First-principles data

monoclinic SnPb5SeTe2S3 in #6 by r2SCAN-L (remark: doubtful: it includes the strain energy of another functional's geometry) -> energy of mixing from SnPb5SeTe5 and SnPb5SeS5 in the Pm structure 41.47 meV/atom